- HfCuSn (space group P63mc), -2% uniaxial strain along [1-100]: HSE06 density of states within about 0.2 eV of the Fermi level 0.247 states/eV per atom, energy relative to the unstrained cell 4.145 meV/atom, uniaxial stress, positive in tension -3.579 GPa
- Rb$_{2}$Cu$_{2}$HfS$_{4}$ (space group C222), under uniaxial strain of -1.5% in the [001] direction: HSE06 longest distance from Hf to its first shell of neighbours 2.378 Å, mean transverse strain 0.335 %
- ordered Mg$_{0.5}$Hg$_{0.25}$Zn$_{0.25}$Te (space group I$\bar{4}$2m): PBEsol+U electron effective mass 0.10 m_e
- NiWF$_{6}$ (space group R$\bar{3}$): HSE12s largest spin moment on one atom 1.839 μB
- Zr$_{3}$In$_{2}$Ga (space group P4/mmm): r2SCAN+SOC volume 20.8 Å³/atom
- TaW5Ti2 (space group I4/mmm): PET-OMat-S (machine-learned potential) (remark: without LO-TO splitting) highest zone-center phonon 270 cm-1
- Ag2HgGeS2Te2 (space group C2): r2SCAN lowest optical phonon at the zone centre (negative if imaginary) 22.77 cm⁻¹
- Pd$_{3}$Au (space group Cmmm): r2SCAN volume 15.6 Å³/atom
- CdAuSn (space group F-43m), on the lattice of AgAuSn: PBEsol (remark: without LO-TO splitting) highest zone-center phonon 142 cm-1
- Ru$_{2}$CoPtNi$_{2}$Al$_{6}$ (space group I4mm): PBEsol+SOC magnetic moment 0.03 μB/atom
- TaTiSi (space group I4/mmm): PET-OMat-S (machine-learned potential) bulk modulus 168 GPa
- ordered In$_{0.2}$Al$_{0.4}$Ga$_{0.4}$P$_{0.2}$As$_{0.8}$ (space group Cm): HSE06 mean distance from Al to its 4 nearest neighbours 2.450 Å, mean distance from Ga to its 4 nearest neighbours 2.453 Å
- ScZrRuRh (space group F$\bar{4}$3m): r2SCAN electron-phonon coupling constant λ 0.160, electrons' mean free path at 300 K 23.02 nm
- half-Heusler HfPtGe, +2.4% (111) biaxial strain: mTASK calculated smallest direct gap 1.326 eV
- Cu$_{4}$Ni$_{2}$Sn$_{3}$Sb$_{3}$ (space group R32), +3% (11$\bar{2}$0) biaxial strain: r2SCAN volume 18.7 Å³/atom
- NaBaSF (space group P4/nmm), under uniaxial strain of +3.6% in the [001] direction: MACE-MPA-0 (machine-learned potential) energy relative to the unstrained cell 4.576 meV/atom, uniaxial stress, positive in tension 1.800 GPa